Sm4N2S3 in C2/m, no. 12 was studied in r2SCAN, where its root-mean-square displacement of sulfur atoms along a at 298 K equals 0.085 angstrom, its RMS atomic displacement (S, b axis, 298 K) equals 0.077 angstrom and its rms displacement of S along c at 298 K equals 0.086 angstrom. Within r2SCAN, copper manganese chromium selenide (Cu2MnCr3Se8) in R-3m, no. 166 is found to have an rms displacement of Se along c at 298 K of 0.087 angstrom and an rms displacement of Se perpendicular to c at 298 K of 0.086 angstrom. Within r2SCAN, silver cadmium oxide (Ag2CdO4) in I4_1/a, no. 88 is found to have an rms displacement of Ag along c at 298 K of 0.065 angstrom, an rms displacement of Ag perpendicular to c at 298 K of 0.071 angstrom, an rms displacement of Cd along c at 298 K of 0.096 angstrom, an rms displacement of Cd perpendicular to c at 298 K of 0.083 angstrom, an rms displacement of O along c at 298 K of 0.079 angstrom and an rms displacement of O perpendicular to c at 298 K of 0.090 angstrom. strontium calcium oxide (Sr5CaO6) in C2/m, no. 12 was studied in r2SCAN, where its root-mean-square displacement of oxygen atoms along a at 298 K equals 0.087 angstrom, its RMS atomic displacement (O, b axis, 298 K) equals 0.087 angstrom and its rms displacement of O along c at 298 K equals 0.087 angstrom.